First-principles data

- OH-terminated α-cristobalite SiO₂(101) with 4.9 single Si-OH groups per nm², band of the antisymmetric C-H stretch of CH3 bonded to N (the higher in wavenumber of 2 such; 5 modes per cell) at the reacting site after the step O-H* + Mo(NMe2)4 → O-Mo(NMe2)3* + HNMe2, in-plane cell area of 1.6 nm²: r2SCAN+rVV10 (remark: such values missed their lab check in r2SCAN+rVV10; the product may have lower forms) harmonic wavenumber (intensity-weighted mean) 3102 cm-1, anharmonic wavenumber (Morse estimate) 2971 cm-1, harmonic wavenumber with D in place of H 2296 cm-1
- atomic I adsorbed on Si-terminated CoSi2(111) precovered with 2.7 Me-amd per nm², 1.49 nm² cell, Me-amd: N,N'-dimethylacetamidinate: RPBE//rev-vdW-DF2 (remark: the same calculation in rev-vdW-DF2 missed its lab check on clean surfaces; the layer rearranges into a lower form than its reference; the layer has a lower arrangement that the search missed) adsorption energy (negative if bound) -1.90 eV
- ordered Hf₀.₅Zr₀.₅O₂ (space group Pc), (La_Zr + Si_Hf) complex, polar orthorhombic phase, Hf and Zr in alternate (001) planes, charge 0, spin 1/2, about C1 symmetry, nucleus: Hf with 7 O at 1.99 to 2.25 Å, 1.99 Å from the atom with the most spin: DD-PBE0 on HSE06 geometries (remark: a lower, rearranged state exists) net spin on the atom (in its Voronoi cell) -0.015 electrons
- the reaction Rh(EtCp)(chd)* → Rh(cyclo[CH2CHCHCHCHCH])(EtCp)* + H* on Rh(111) precovered with 5.7 NH per nm², 1.57 nm² cell, chd: 1,3-cyclohexadiene: rev-vdW-DF2 (remark: this method missed its lab check on clean surfaces' barriers; it binds differently on the clean surface) energy of the transition state less that on the clean surface, both relative to the gas 1.04 eV
- InAs (F-43m) with Y on 1.56% of the In sites (2.8×10²⁰ cm⁻³), periodic array of neutral dopants, at the undoped r2SCAN+rVV10 lattice, no spin-orbit coupling: r2SCAN (remark: not checked against measurements) shift of the valence band edge on doping (aligned at the host's cores) -0.030 eV, spectral weight kept by the valence band edge 98 %, share of the valence band edge on Y 1.0 %, shift of the conduction band edge on doping (aligned at the host's cores) 0.045 eV, spectral weight kept by the conduction band edge 97 %, share of the conduction band edge on Y 0.3 %
- CH₃CH(CH₃)OH* → CH₃C(CH₃)OH* + H* on ethylbenzene-precovered Ru(0001) (1.3 molecules/nm²), 1.59 nm² cell, PhEt: ethylbenzene: optB88-vdW//rev-vdW-DF2 (remark: the same calculation in rev-vdW-DF2 missed its lab check on clean surfaces' barriers; the clean surface's cell may differ in width) energy of the transition state less that on the clean surface, both relative to the gas 0.03 eV
- SiI₃OCH(CH₃)₂ on the mixed silicon/titanium-terminated Ti₅Si₃ (0001) surface: detailed balance with unit sticking on optB88-vdW//rev-vdW-DF2 (remark: the same calculation in rev-vdW-DF2 missed its lab check on binding energies; the program warned about an electronic state; an adsorbate has partly split) log10 of the desorption rate constant in s⁻¹ (200 °C) -16.5, log10 of the desorption rate constant in s⁻¹ (300 °C) -10.4, log10 of the desorption rate constant in s⁻¹ (400 °C) -6.1
- the second intermediate in the aqueous cleavage of the Si-O bond of Si(CH3)(OH)2-OSiH3 (a cluster model of a low-k organosilicate) by water, 2 further explicit waters, in pure water, associative path; at this point: adduct: ωB97M-V/SMD//B3LYP-D4 Si-O Wiberg bond order (bond to the leaving group) 0.60, intrinsic atomic orbital charge on the central Si 1.79 e, intrinsic atomic orbital charge on the leaving O -1.03 e
- amorphous In-Ga oxide (In:Ga = 1:2), H atom (neighbours Ga at 1.54 Å (which has 3 O); nearest O at 2.57 and 2.57 Å) at an O vacancy holding one H (charge -1; as H on metal; the missing O was bonded to 3 Ga; nearest metals Ga at 1.9 Å, Ga at 2.2 Å, Ga at 2.5 Å, Ga at 2.5 Å and Ga at 2.9 Å): r2SCAN (remark: such values missed their lab check, which had only other elements; a learned potential made the glass; metals trap two of the electrons, and in HSE06 such forms are almost never as stable as charge +1; includes a lasting rearrangement of the glass) quadrupole coupling C_Q of ²H 0.085 MHz, field-gradient asymmetry η 0.06
- 180° domain wall of (100) orientation in HfO₂ in its polar orthorhombic Pca2_1 structure, tetragonal distortion pattern preserved, polar layers offset by half a unit cell, strain perpendicular to the polar axis of 0% along a and -1.5% along b: LDA on r2SCAN+rVV10 geometries (remark: not checked against measurements; the functionals may have ended in unlike forms of the wall) wall energy 558.2 mJ/m²
- amorphous indium-zinc oxide (5:1 In:Zn), O atom (bonded to 2 In and 2 Zn at 1.96 to 2.39 Å), quenched, defect-free, sample ID 4: HSE06 on r2SCAN geometries (remark: such values missed their lab check; a learned potential made the glass; the sign means little, as η is near 1) quadrupole coupling C_Q of ¹⁷O 1.67 MHz
- Si dangling bond with one O and two Si back-bonds near the interface of SiO₂ on Si(001) (model 3), 0.7 Å into the Si from interface 2, total charge 0, reaction: Si• + HF → Si-F + H: RPBE (remark: one path at one site in one model; not checked against measurements) reaction energy from separated reactants to separated products 0.63 eV
- amorphous indium aluminum oxide (In:Al = 2:1 in atomic ratio) with interstitial hydrogen, EF at the CBM, referenced to ½H₂: r2SCAN (remark: a learned potential made the glass; not checked against measurements; some of its traps are shallow in r2SCAN, and may ionise in a larger cell) standard deviation over sites of the formation energy (charge -1) 0.35 eV
- ScAl (space group Pm-3m), free-standing 0.47 nm diameter [100] nanowire, 3 atoms per repeat, as Al2Sc: RPBE on rescaled r2SCAN geometries (remark: this method missed its lab check on elements' work functions; the relaxation wasn't fully converged) work function 3.37 eV
- Si, (Pt_Si + S_Si) complex, charge +1, spin 1/2, about C1 symmetry, nucleus: S with 3 Si at 2.33 Å and 1 Pt at 2.45 Å, part of the defect, 2.45 Å from the atom with the most spin: PBEsol on HSE06 geometries (remark: rough, as it's sensitive to the k-mesh; the isotropic part lacks core polarization) isotropic ³³S hyperfine coupling a 33.0 MHz, axial ³³S hyperfine coupling b (A∥ = a + 2b) -0.47 MHz
- bixbyite In₂O₃, Re_In, In site with 6 O ligands, mean bond length 2.19 Å, net spin moment 0 μB when the charge is +4 and 1 μB when it is +3: r2SCAN (remark: such values missed their lab check) relaxation energy (charge +4, from the geometry of charge +3) 0.65 eV, Huang Rhys factor (charge +4, from the geometry of charge +3) 14, effective phonon energy (charge +4, along the +4/+3 configuration coordinate) 40 meV, relaxation energy (charge +3, from the geometry of charge +4) 0.69 eV, Huang Rhys factor (charge +3, from the geometry of charge +4) 15, effective phonon energy (charge +3, along the +4/+3 configuration coordinate) 41 meV
- the reaction CHCCHCHO* → CCHCHO* + CH* on Pt(111): harmonic transition-state theory on optB88-vdW//rev-vdW-DF2 (remark: the same calculation in rev-vdW-DF2 missed its lab check on barriers; the saddle has no imaginary mode on a rigid slab) log10 of the forward rate constant in s⁻¹ (200 °C) 1.2, log10 of the forward rate constant in s⁻¹ (300 °C) 3.2, log10 of the forward rate constant in s⁻¹ (400 °C) 4.7, log10 of the backward rate constant in s⁻¹ (300 °C, per site at unit coverages) -2.5
- orthorhombic Ta₃B₄ (space group Immm): PBEsol (remark: not checked against measurements) ballistic conductance per area (across the (001) plane) 0.628 ×10¹⁵ S/m², ballistic conductance per area (across the (100) plane) 0.820 ×10¹⁵ S/m², ballistic conductance per area (across the (010) plane) 0.734 ×10¹⁵ S/m², ballistic conductance per area (across the (110) plane) 0.736 ×10¹⁵ S/m², ballistic conductance per area (across the (101) plane) 0.813 ×10¹⁵ S/m², ballistic conductance per area (across the (011) plane) 0.730 ×10¹⁵ S/m²
- S adatom on Cu(100): transition-state theory on PBEsol with r2SCAN+rVV10's prefactor (remark: the same calculation in r2SCAN+rVV10 missed its lab check on barriers) rate per path of hopping in the easiest direction (25 °C) 0.00010 s⁻¹, rate per path of hopping in the easiest direction (100 °C) 0.23 s⁻¹, rate per path of hopping in the easiest direction (250 °C) 1500 s⁻¹, rate per path of hopping in the easiest direction (400 °C) 200000 s⁻¹
- the aqueous cleavage of the Si-O bond of Si(OH)3-OGa(OH)2(H2O) (a cluster model of a silicate of Ga) by water (helped by H3PO4), 3 further explicit waters, etchant at 1 mol/L, an alternative to the lowest path found, associative path: ωB97M-V/C-PCM//B3LYP-D4 (remark: this method missed its lab check; the metal has fewer neighbors than in many solids, so may react far more easily than its film; the metal may hold too few waters; forms with a further bridge, which can be much lower, were left out) Gibbs energy barrier at 25 °C (largest rise from the reactants or any minimum reached first) 64.0 kJ/mol
- the reaction HCHO* → CH2* + O* on Ir(111) precovered with 1.9 hfac per nm², 1.61 nm² cell, hfac: hexafluoroacetylacetonate: harmonic transition-state theory on rev-vdW-DF2 (remark: this method missed its lab check on clean surfaces' barriers) log10 of the forward rate constant in s⁻¹ (200 °C) 1.1, log10 of the forward rate constant in s⁻¹ (300 °C) 3.3, log10 of the forward rate constant in s⁻¹ (400 °C) 4.9, log10 of the backward rate constant in s⁻¹ (300 °C, per site at unit coverages) 1.9
- cubic RuSi (space group Pm3̄m), under (123)[1̄1̄1] shear, all other stress components relaxed: RPBE (remark: not checked against measurements; in r2SCAN an instability sets in before the peak) engineering shear strain at the peak stress 21 %
- HfN (space group Fm-3m), free-standing 1.02 nm diameter [100] nanowire, 32 atoms per repeat, as Hf16N16, 300 K, current along the wire: PBEsol + non-self-consistent spin-orbit coupling on rescaled r2SCAN geometries (remark: not checked against measurements) ballistic conductance (Fermi level shifted by -0.2 eV) 8.95 G₀, ballistic conductance (Fermi level shifted by -0.1 eV) 9.75 G₀, ballistic conductance (Fermi level shifted by +0.1 eV) 10.9 G₀, ballistic conductance (Fermi level shifted by +0.2 eV) 11.1 G₀
- cubic ordered Ga₀.₇₅Al₀.₂₅P (space group P4̄3m), Cr_Ga, chemically ordered alloy: r2SCAN with HSE06 band edges (remark: such peaks were too low in GaN; this method missed its lab check on levels) emission peak if radiative (hole capture at charge -1) 1.03 eV